First-principles data

Compound & Symmetry & Theory & Calculated smallest direct gap [eV] \\
\hline
Al$_{2}$CaSe$_{4}$ & #82 & GW (G0W0 from r2SCAN) & 4.673 \\